DFT results

| Crystal | Case | Theory | Remark | Lowest-energy removal cost among the sites examined, any ligands taken off the surface [eV] |
|---|---|---|---|---|
| initially clean m-HfO₂(001) after O → 2 Cl exchange at 2.8 O/nm² (rearranged structure) | removal of one surface atom as HfCl4(g), surface unit cell of 1.05 nm² | rev-vdW-DF2//r2SCAN+rVV10 | not checked against measurements; a rebuilt layer, which a real surface needn't reach; an upper bound | 4.27 |
| fluorine-modified NiSi(010) (initially bare, 10.6 adsorbed F/nm², Pnma indexing with b as the smallest lattice constant) | removal of one surface atom as Ni(g), surface unit cell of 1.13 nm² | rev-vdW-DF2//r2SCAN+rVV10 | not checked against measurements; a rebuilt layer, which a real surface needn't reach; an upper bound; the starting surface has a lower form | 5.66 |
| reconstruction of the clean β-phase Ga₂O₃ (010) face, after HCl adsorption (10.2 molecules nm⁻²) | removal of one surface atom as H2O(g), surface unit cell of 1.37 nm² | HSE06//r2SCAN+rVV10 | not checked against measurements; a rebuilt layer, which a real surface needn't reach; an upper bound | 0.36 |
| hydroxylated cubic bixbyite In₂O₃(111) (initial bridging OH density 3.4 nm⁻²) at an adsorbed HCl coverage of 0.6 nm⁻² | removal of one surface atom as H2O(g), surface unit cell of 1.78 nm² | RPBE//r2SCAN+rVV10 | not checked against measurements; a rebuilt layer, which a real surface needn't reach; an upper bound | 0.57 |
| Si₀.₅Ge₀.₅(100)-2×1 with one H per dimer atom, post-adsorption of 1.6 HF/nm² | removal of one surface atom as SiF2(g), surface unit cell of 1.23 nm² | HSE06//r2SCAN+rVV10 | not checked against measurements; a rebuilt layer, which a real surface needn't reach; an upper bound; one random arrangement of the alloy | 2.96 |
| Ir(111) slab, initially bare, with Cl surface coverage of 15.7 atoms per square nanometre | removal of one surface atom as IrCl2(g), surface unit cell of 0.76 nm² | RPBE//r2SCAN+rVV10 | not checked against measurements; a rebuilt layer, which a real surface needn't reach; an upper bound | 1.84 |
| initially bare Ge(100), with buckled dimers (p(2×2)), after adsorbing 4.7 HBr per nm² | removal of one surface atom as GeBr2(g), 1.28 nm² cell | HSE06//r2SCAN+rVV10 | not checked against measurements; a rebuilt layer, which a real surface needn't reach; an upper bound | 2.00 |
| W(110) slab, initially bare, with O surface coverage of 3.5 atoms per square nanometre | removal of one surface atom as WO3(g), surface unit cell of 0.85 nm² | rev-vdW-DF2//r2SCAN+rVV10 | not checked against measurements; an upper bound | 10.89 |